First-principles data

formula; system; method; remark; result
Pnma Ni2Si(101) on R-3m RbPrSe2(0001); -; r²SCAN+rVV10 with HSE06 band edges; "this method failed a lab check: a barrier's change between two metals on one substrate; 4f levels left out"; "n-type Schottky barrier 2.44 eV; p-type Schottky barrier 0.08 eV"
body-centered tetragonal In(101) on a monoclinic Nb2O5(100) substrate; -; r²SCAN+rVV10 with HSE06 band edges; this method failed a lab check: a barrier's change between two metals on one substrate; "n-type Schottky barrier 0.19 eV; p-type Schottky barrier 3.91 eV"
GaLuO3/4H-SiC gate stack; -; r²SCAN with hybrid band edges; "a learned potential made the glass; this method failed a lab check: barrier for electrons"; conduction band discontinuity (GaLuO3 minus 4H-SiC) -0.386 eV
Ru2B3 on Ge(110); -; r²SCAN with HSE06 band edges; this method failed its lab check; "n-type Schottky barrier 0.27 eV; p-type Schottky barrier 0.38 eV"
Si0.9Ti0.1O1.71N0.19/GaN gate stack; -; r²SCAN with hybrid band edges; "a learned potential made the glass; this method failed a lab check: barrier for electrons"; conduction band discontinuity (Si0.9Ti0.1O1.71N0.19 minus GaN) 2.966 eV
ScCo on GaN(0001); -; r²SCAN with HSE06 band edges; this method failed its lab check; "n-type Schottky barrier 0.87 eV; p-type Schottky barrier 2.28 eV"
amorphous Ta0.8Hf0.2O2.06N0.23 on GaN; -; r²SCAN with hybrid band edges; "a learned potential made the glass; this method failed a lab check: barrier for electrons"; conduction band discontinuity (Ta0.8Hf0.2O2.06N0.23 minus GaN) 1.359 eV
TaAl3 on InP(001); -; r²SCAN with HSE06 band edges; this method failed its lab check; "n-type Schottky barrier 0.28 eV; p-type Schottky barrier 1.05 eV"
TiRu on AlGaN2(000-1); -; r²SCAN with HSE06 band edges; this method failed its lab check; "n-type Schottky barrier 1.66 eV; p-type Schottky barrier 2.52 eV"
PtBi2 on 3C-SiC(001); -; r²SCAN with HSE06 band edges; this method failed its lab check; "n-type Schottky barrier 0.72 eV; p-type Schottky barrier 1.50 eV"
In in place of Ga at the interface of ErAs(001) on GaAs(001), ending in As; 1.56×10¹⁴ per cm²; HSE06; "the Fermi level reaches a band edge; an idealized interface; the same calculation in r2SCAN failed its lab check on Si and Ge"; "Schottky barrier height for electrons, φ_Bn 1.34 eV; hole Schottky barrier height 0.01 eV"
β-Ta2N(10-10) on an orthorhombic Ba2ZnBi2(010) substrate; -; r²SCAN+rVV10 with HSE06 band edges; this method failed a lab check: a barrier's change between two metals on one substrate; "n-type Schottky barrier 0.23 eV; p-type Schottky barrier -0.20 eV"
Rh on 4H-SiC(0001); -; r²SCAN with HSE06 band edges; this method failed its lab check; "n-type Schottky barrier 1.89 eV; p-type Schottky barrier 1.25 eV"
fcc Cu(100) on a trigonal PtS2(0001) substrate; -; r²SCAN+rVV10 with HSE06 band edges; this method failed a lab check: a barrier's change between two metals on one substrate; "n-type Schottky barrier 0.50 eV; p-type Schottky barrier 0.70 eV"
ZrGe on InGaP2(110); -; r²SCAN with HSE06 band edges; this method failed its lab check; "n-type Schottky barrier 0.76 eV; p-type Schottky barrier 0.98 eV"
TiPt8 on InAlAs2(001); -; r²SCAN with HSE06 band edges; this method failed its lab check; "n-type Schottky barrier 0.70 eV; p-type Schottky barrier 0.66 eV"
NiSi on Si(001), with segregated Sr; -; r²SCAN with HSE06 band edges; this method failed its lab check; "n-type Schottky barrier 0.39 eV; p-type Schottky barrier 0.73 eV"
amorphous La1O0.91N0.39 on 4H-SiC; -; r²SCAN with hybrid band edges; "a learned potential made the glass; this method failed a lab check: barrier for electrons"; conduction band discontinuity (La1O0.91N0.39 minus 4H-SiC) -0.425 eV
LaZn on BP(001); -; r²SCAN with HSE06 band edges; this method failed its lab check; "n-type Schottky barrier 0.73 eV; p-type Schottky barrier 1.21 eV"
cubic LaH2(110) on a tetragonal Tb2O2Te(103) substrate; -; r²SCAN+rVV10 with HSE06 band edges; "this method failed a lab check: a barrier's change between two metals on one substrate; 4f levels left out"; "n-type Schottky barrier 0.10 eV; p-type Schottky barrier 1.67 eV"
tetragonal FePt(001) on a monoclinic Li3TaO4(001) substrate; -; r²SCAN+rVV10 with HSE06 band edges; this method failed a lab check: a barrier's change between two metals on one substrate; "n-type Schottky barrier 1.77 eV; p-type Schottky barrier 4.38 eV"
I4/mcm Ta2Si(101) on Imma NiFe2O4(100) [spinel (110)]; -; r²SCAN+rVV10 with HSE06 band edges; this method failed a lab check: a barrier's change between two metals on one substrate; "n-type Schottky barrier 0.75 eV; p-type Schottky barrier 1.77 eV"
cubic RuAl(100) on a cubic CaS(100) substrate; -; r²SCAN+rVV10 with HSE06 band edges; this method failed a lab check: a barrier's change between two metals on one substrate; "n-type Schottky barrier 0.61 eV; p-type Schottky barrier 2.78 eV"
monoclinic Ir4Si5(001) on a rhombohedral InSe(0001) substrate; -; r²SCAN+rVV10 with HSE06 band edges; this method failed a lab check: a barrier's change between two metals on one substrate; "n-type Schottky barrier 0.07 eV; p-type Schottky barrier 1.06 eV"